With r2SCAN on r2SCAN+rVV10 geometries, we obtain for a surface Cu atom (bonded to 8 Cu, and to N of the adsorbate; 0.1 Å above the adsorbate-free surface's top heavy atom) beside intact adsorbed pyridine on adsorbate-free Cu(100) (coverage 0.99 per nm²) a Bader charge of Cu (ground state) of 0.20 e and a Bader charge of Cu (with the core hole, counting its charge) of 0.68 e.